First-principles data

Compound & Symmetry & System & Functional & Result \\
\hline
cesium silver chloride (Cs$_{2}$AgCl) & Cmcm & (001)-oriented surface, 9.8 Å film & HISS & E$_{vac}$ − E$_{VBM}$ 1.97 eV \\
Ti-Mo-Al compound TiMo$_{2}$Al$_{8}$ & Cm & neutral Al-site vacancy (site 3 of 8), 33-atom cell, from the pure elements & DFT (PBEsol) & E$_{f}$ 1.94 eV \\